ordered Ga0.25Al0.75N (Cm, monoclinic), missing nitrogen atom, crystallographic site 2a located at 0.44, 0, 0.76 by r2SCAN with HSE06 band edges → charge-state transition level (+2/+3) referenced to the VBM 0.64 eV, charge-state transition level (+2/+3) under the CBM 4.25 eV, charge-state transition level (+1/+2) referenced to the VBM 0.72 eV, charge-state transition level (+1/+2) under the CBM 4.17 eV, charge-state transition level (0/+1) referenced to the VBM 3.86 eV, charge-state transition level (0/+1) under the CBM 1.03 eV
Na3Bi (P-3c1), Na vacancy, site 12g at 0.02 0.35 0.42, in the growth that favours it most by r2SCAN+rVV10 with HSE06 band edges → midgap formation energy 0.90 eV